Computed values

| Formula | Symmetry | System | Theory | ΔE vs. the undeformed cell [meV per atom] | avg. in-plane stress (+ = tension) [GPa] |
|---|---|---|---|---|---|
| Ge3SiO8 | Cmmm | +3% biaxial strain in the (001) plane | rigid-ion Morse (force field) | 21.84 | 11.70 |